Simulation summary

| Compound | Symmetry | Case | Functional | Remark | Defect formation enthalpy ΔHf [eV] |
|---|---|---|---|---|---|
| VNCl4 | P-1 | neutral Cl-on-N antisite, 36-atom cell, from the pure elements | r²SCAN+D3(BJ) | - | -1.09 |
| CaPtPb2O6 | Cmmm | neutral Pb vacancy, 30-atom cell, from the pure elements | DFT (PBEsol) | - | 5.08 |
| HfZrCN | P4mm | neutral Hf vacancy (next to 4 C and 2 N), 48-atom cell, from the pure elements | SCAN+rVV10 | doubtful: it includes the strain energy of another functional's geometry | 6.01 |
| Ba3Sr2Sb3 | P63/mcm | neutral Sb vacancy, 32-atom cell, from the pure elements | r²SCAN+D3(BJ) | - | 3.84 |